Simulation summary

c-silicon, In–Pt defect pair (In(Si)–Pt(Si)), net magnetization 1 μB (q = 0), 0 μB (q = -1) / HSE06 (remark: other motions may carry the capture; such barriers missed their lab check, and real ones can be far lower) / non-radiative hole-capture barrier by Marcus theory, starting from charge state -1 0.43 eV